According to revPBE+D3, CdZnTe2 (P-4m2) has a calculated smallest direct gap of 1.098 eV. According to HSE06@PBE, trigonal Al4TeSe2S (P3m1) has a calculated band gap of 1.2 eV. At the HSE06 level, monoclinic ZrCu3O4 (P2/m) (at 1.5 GPa) shows a net moment of 0.1 μB/atom. At the PBEsol level, orthorhombic Cs2ZrPAs (Immm) (remark: doubtful: it relaxed to a cell whose proportions differ from the given one's by over 8%) shows a volume of 36 Å³/atom.